Computed values

At the r2SCAN+rVV10 level, polar o-ZrO<sub>2</sub> co-doped with cation-site Y (3.12%) and anion-site F (1.56%) (stress-free, single Zr<sub>31</sub>YO<sub>63</sub>F special quasirandom structure, lowest-barrier path found without constraints for polarization reversal in 32 formula units) (remark: not checked against measurements; its saddle is one of uniform reversal) shows a ferroelectric switching energy barrier of 40.5 meV per formula unit.
At the r2SCAN level, polar orthorhombic (Pca21) ZrO2 with Gd on 6.25% of the cation sites and compensating vacancies on 1.56% of the O sites (stress-free, one quasi-random Zr30Gd2O63 cell, uniform polarization reversal with oxygen crossing the cation planes, through Pbcm) (remark: not checked against measurements) shows a ferroelectric switching energy barrier of 155.9 meV per formula unit, an E<sub>reversed</sub> − E<sub>initial</sub> (dopants fixed in place) of 16.1 meV per formula unit and a ferroelectric polarization P<sub>s</sub> along c, half of the total reversal 2P_s of 68.6 μC/cm2.
According to r2SCAN, polar orthorhombic (Pca21) ZrO2 with Y on 6.25% of the cation sites and Nb on 6.25% of the cation sites ((001) film at -2% biaxial strain, one quasi-random Zr28Y2Nb2O64 cell, uniform polarization reversal with the polar and spacer layers swapping roles) (remark: not checked against measurements) has a ferroelectric switching energy barrier of 37.4 meV per formula unit, an E<sub>reversed</sub> − E<sub>initial</sub> (dopants fixed in place) of -1.5 meV per formula unit and a ferroelectric polarization P<sub>s</sub> along c, half of the total reversal 2P_s of 58.6 μC/cm2.
At the r2SCAN+rVV10 level, polar orthorhombic ZrO<sub>2</sub> (space group Pca2_1) with 12.5% of the cations replaced by Sc and 12.5% by Nb (zero stress, single Zr<sub>24</sub>Sc<sub>4</sub>Nb<sub>4</sub>O<sub>64</sub> SQS cell, homogeneous polarization switching with polar and spacer layers interchanged) (remark: not checked against measurements; another path to the same state is lower) shows a ferroelectric switching energy barrier of 80.1 meV per formula unit.
At the HSE06 on r2SCAN+rVV10 geometries level, polar orthorhombic HfO<sub>2</sub> (space group Pca2_1) with 6.25% of the cations replaced by La and 3.12% by W (zero stress, one Hf<sub>29</sub>La<sub>2</sub>WO<sub>64</sub> SQS supercell, coherent switching path through the t-phase) (remark: not checked against measurements) shows a ferroelectric switching energy barrier of 48.0 meV per formula unit.
At the PBEsol level, the polar Pca2₁ phase of Hf<sub>0.5</sub>Zr<sub>0.5</sub>O<sub>2</sub> with 6.25 cat.% Sn (zero stress, single Hf<sub>15</sub>Zr<sub>15</sub>Sn<sub>2</sub>O<sub>64</sub> SQS cell, homogeneous polarization switching with polar and spacer layers interchanged) (remark: not checked against measurements; another path to the same state is lower) shows a ferroelectric switching energy barrier of 75.1 meV per formula unit.
At the r2SCAN+rVV10 level, wz-AlN with B on 16.7% of all cation sites, added plane by plane to adjacent (0001) layers (unstressed, Al<sub>40</sub>B<sub>8</sub>N<sub>48</sub> simulation cell, collective (uniform) polarization switching through a layered hexagonal intermediate structure) (remark: not checked against measurements) shows a ferroelectric switching energy barrier of 372.8 meV per formula unit and an E<sub>reversed</sub> − E<sub>initial</sub> (dopants fixed in place) of -0.1 meV per formula unit.
At the r2SCAN level, polar orthorhombic HfO<sub>2</sub> (space group Pca2_1) with 3.12% of the cations replaced by La and 3.12% by Nb (zero stress, one Hf<sub>30</sub>LaNbO<sub>64</sub> SQS supercell, coherent switching path through the t-phase) (remark: not checked against measurements) shows a ferroelectric switching energy barrier of 72.4 meV per formula unit, an E<sub>reversed</sub> − E<sub>initial</sub> (dopants fixed in place) of -3.7 meV per formula unit and a ferroelectric polarization P<sub>s</sub> along c, half of the total reversal 2P_s of 51.0 μC/cm2.
At the r2SCAN+rVV10 level, vacancy-compensated Ba-doped Pca2₁ HfO<sub>2</sub>, Ba on 3.12% of cation sites and vacancies on 1.56% of O sites (Hf<sub>31</sub>BaO<sub>63</sub> SQS (one configuration), (001) film strained biaxially by -1%, collective polarization reversal, anions crossing the cation planes, Pbcm-mediated) (remark: not checked against measurements) shows a ferroelectric switching energy barrier of 152.9 meV per formula unit, an E<sub>reversed</sub> − E<sub>initial</sub> (dopants fixed in place) of -0.1 meV per formula unit and a ferroelectric polarization P<sub>s</sub> along c, half of the total reversal 2P_s of 63.9 μC/cm2.
At the r2SCAN level, polar o-HfO<sub>2</sub> co-doped with cation-site Nb (6.25%) and anion-site N (3.12%) (zero stress, single Hf<sub>30</sub>Nb<sub>2</sub>O<sub>62</sub>N<sub>2</sub> SQS, homogeneous polarization switching via Pbcm, O ions crossing the cation planes) (remark: not checked against measurements) shows a ferroelectric switching energy barrier of 174.6 meV per formula unit, an E<sub>reversed</sub> − E<sub>initial</sub> (dopants fixed in place) of 8.0 meV per formula unit and a ferroelectric polarization P<sub>s</sub> along c, half of the total reversal 2P_s of 68.9 μC/cm2.
At the HSE06 on r2SCAN+rVV10 geometries level, wz-Zn<sub>0.67</sub>Mg<sub>0.33</sub>O with Ga and compensating vacancies on 12.5% and 6.25% of the cation lattice sites, respectively (zero pressure, single Zn<sub>23</sub>Mg<sub>16</sub>Ga<sub>6</sub>O<sub>48</sub> SQS realization, uniform (no nucleation or domain walls) switching through the layered hexagonal structure) (remark: not checked against measurements) shows a ferroelectric switching energy barrier of 37.2 meV per formula unit.
At the r2SCAN level, wurtzite AlN with Sc on 16.7% of the cation sites ((0001) film at 0% biaxial strain, one quasi-random Al40Sc8N48 cell, lowest unconstrained path found for polarization reversal in 48 formula units) (remark: not checked against measurements) shows a ferroelectric switching energy barrier of 74.7 meV per formula unit.
According to LDA, polar orthorhombic Hf<sub>0.5</sub>Zr<sub>0.5</sub>O<sub>2</sub> (space group Pca2_1) with 12.5% of the cations replaced by Lu and 12.5% by Ta (zero stress, one Hf<sub>12</sub>Zr<sub>12</sub>Lu<sub>4</sub>Ta<sub>4</sub>O<sub>64</sub> SQS supercell, coherent switching path through the t-phase) (remark: not checked against measurements) has a ferroelectric switching energy barrier of 52.4 meV per formula unit, an E<sub>reversed</sub> − E<sub>initial</sub> (dopants fixed in place) of -2.1 meV per formula unit and a ferroelectric polarization P<sub>s</sub> along c, half of the total reversal 2P_s of 56.7 μC/cm2.
At the HSE06 on r2SCAN+rVV10 geometries level, vacancy-compensated Dy-doped Pca2₁ ZrO<sub>2</sub>, Dy on 6.25% of cation sites and vacancies on 1.56% of O sites (stress-free, single Zr<sub>30</sub>Dy<sub>2</sub>O<sub>63</sub> special quasirandom structure, lowest-barrier path found without constraints for polarization reversal in 32 formula units) (remark: not checked against measurements) shows a ferroelectric switching energy barrier of 28.2 meV per formula unit.
According to r2SCAN, the polar Pca2₁ phase of ZrO<sub>2</sub> with 6.25 cat.% Ge (stress-free, single Zr<sub>30</sub>Ge<sub>2</sub>O<sub>64</sub> special quasirandom structure, lowest-barrier path found without constraints for polarization reversal in 32 formula units) (remark: not checked against measurements; the path passes a structure below both polar states) has a ferroelectric switching energy barrier of 4.6 meV per formula unit.
At the r2SCAN level, Y-doped wurtzite Ga<sub>0.75</sub>Sc<sub>0.25</sub>N with Y on 2.08% of cation sites (zero pressure, single Ga<sub>35</sub>Sc<sub>12</sub>YN<sub>48</sub> SQS realization, uniform (no nucleation or domain walls) switching through the layered hexagonal structure) (remark: not checked against measurements) shows a ferroelectric switching energy barrier of 268.5 meV per formula unit and an E<sub>reversed</sub> − E<sub>initial</sub> (dopants fixed in place) of 4.4 meV per formula unit.